{"compound": "ordered Sc0.125In0.75Ga0.125N", "space_group": "Pm", "system": "neutral N vacancy (VN) (site 7 of 8), 32-atom simulation cell", "method": "PBEsol", "mean outward displacement of first-shell atoms from the defect site [angstrom]": -0.003, "largest displacement of a host atom [angstrom]": 0.248}
{"compound": "InGeTe3", "space_group": "R-3", "system": "2D slab, thickness of 2 layers", "method": "rVV10", "electron effective mass [m_0]": 0.07}
{"compound": "Ru2Ni3Cu2", "space_group": "R3m", "method": "MACE-MPA-0 (machine-learned potential)", "single-crystal elastic constant C44 [GPa]": 78.89, "Poisson's ratio (Hill)": 0.295, "isotropic aggregate VP [km s⁻¹]": 5.720, "transverse sound velocity vt of the polycrystalline aggregate [km s⁻¹]": 3.085, "θD from elastic constants [K]": 444.1}
{"compound": "NaPd3Si2", "space_group": "Imm2", "system": "neutral Na vacancy (VNa) (site 1 of 2), 36-atom simulation cell", "method": "r2SCAN", "mean outward displacement of first-shell atoms from the defect site [angstrom]": -0.005, "largest displacement of a host atom [angstrom]": 0.045}
{"compound": "BaLaAu4", "system": "slab model of the (11-20) surface, ~7 Å thick, indexed on the ordered crystal's axes, outermost Au replaced by Ag", "method": "r2SCAN", "remark": "doubtful", "density of states within about 0.2 eV of the Fermi energy [states/eV per atom]": 0.557}
{"compound": "Mg4Pt5Sn6", "space_group": "Cm", "system": "neutral Mg vacancy (VMg) (site 4 of 4), 45-atom simulation cell", "method": "r2SCAN", "density of states within about 0.4 eV of the Fermi energy [states/eV per atom]": 0.396}
{"compound": "ZrV2B2", "space_group": "I4/mmm", "system": "(100)-oriented surface, 10.2 Å thick layer", "method": "HSE06", "density of states within about 0.2 eV of the Fermi energy [states/eV per atom]": 0.490}
{"compound": "BaCuP2O7", "space_group": "P-1", "method": "HSE12", "remark": "doubtful", "calculated largest energy gap near the Fermi level [eV]": 4.995}
{"compound": "FrBe2BO3F2", "space_group": "R32", "system": "N-for-O substitution (NO), 1 in every 12 substituted", "method": "HSE12", "remark": "doubtful", "calculated largest energy gap near the Fermi level [eV]": 4.383}
{"compound": "HfZr2Cu", "space_group": "P4/mmm", "system": "Ta-for-Hf substitution (TaHf), 1 in every 8 substituted", "method": "r2SCAN", "substitution energy E_sub [eV]": 0.38}
{"compound": "YNi4Cu8", "space_group": "C2/m", "system": "neutral antisite Ni on the Cu sublattice (NiCu) (14-fold site), 26-atom simulation cell", "method": "HSE06", "density of states within about 0.4 eV of the Fermi energy [states/eV per atom]": 0.349}
{"compound": "MgCu2In", "space_group": "P63/mmc", "system": "(10-10)-oriented surface, 11.3 Å thick layer", "method": "HSE06", "remark": "doubtful: it includes the strain energy of another functional's geometry", "surface energy per unit area [J m⁻²]": 1.32}
{"compound": "A15 Nb3Pt", "space_group": "Pm-3n", "system": "Y substituting for Nb, 1 in 24", "method": "HSE06", "density of states within about 0.4 eV of the Fermi energy [states/eV per atom]": 0.734}
{"compound": "Ca4CoNi3O4", "space_group": "Fmmm", "method": "r2SCAN", "density of states within about 0.4 eV of the Fermi energy [states/eV per atom]": 0.205, "near-EF spin polarization [%]": -61.04, "maximum site-projected spin moment [μB]": 1.219}
{"compound": "Cd4HgS4Se", "space_group": "Imm2", "system": "(100) surface, 8.3 Å film", "method": "optB88-vdW", "VBM depth below vacuum [eV]": 5.88}
{"compound": "GaAlB2N4", "space_group": "P3m1", "system": "Ge substituting for Ga (site 1 of 2), 25% Ge", "method": "PBEsol+D3(BJ)", "remark": "doubtful: the moment doesn't fit the electron count, so bands are partly filled on this k-mesh", "M_tot per cell [μB]": 0.852, "maximum site-projected spin moment [μB]": 0.102}
{"compound": "LaAuAgGe2", "space_group": "I-4m2", "system": "(100)-oriented surface, 4.4 Å thick layer", "method": "HISS", "remark": "doubtful", "workfunction [eV]": 3.99}
{"compound": "In4Al3As4Sb3", "space_group": "Cm", "system": "neutral In vacancy (VIn) (next to 3 As and 1 Sb), 42-atom cell, chemical potentials of the pure elements", "method": "r2SCAN", "remark": "doubtful", "ΔEf [eV]": 2.00}
{"compound": "Zr2Ir3PtSi4", "space_group": "C222", "system": "Hf substituting for Zr, 1 in 6", "method": "HSE12s", "density of states within about 0.4 eV of the Fermi energy [states/eV per atom]": 0.274}
{"compound": "Ca5Y3S8", "space_group": "R-3m", "system": "neutral N interstitial (N_i), 32-atom simulation cell", "method": "r2SCAN", "largest displacement of a host atom [angstrom]": 0.423}
{"compound": "δ-Pd2Al3", "system": "Zr-for-Al substitution (ZrAl) (6-fold site), Zr doping level: 5.56%", "method": "HSE06", "density of states within about 0.4 eV of the Fermi energy [states/eV per atom]": 0.243}
{"compound": "MgCdZnTe3", "space_group": "Cm", "system": "(010)-oriented surface, 8.9 Å thick layer", "method": "PBEsol", "VBM depth below vacuum [eV]": 5.46}
{"compound": "Cu2O", "space_group": "Pn-3m", "system": "P substituting for Cu, 1 in 32", "method": "HSE06", "remark": "doubtful", "calculated largest energy gap near the Fermi level [eV]": 0.799, "calculated E_gap (HOMO-LUMO) [eV]": 0.799, "measured": "undoped Cu2O (Pn-3m): band gap = 2.17 eV (300 K, direct)"}
{"compound": "scheelite-type LuVO4", "space_group": "I41/a", "system": "(101) surface, 9.0 Å film", "method": "HISS", "calculated lowest direct bandgap [eV]": 5.453, "measured": "bulk LuVO4 (I41/amd): band gap = 3.8 eV (single crystal)"}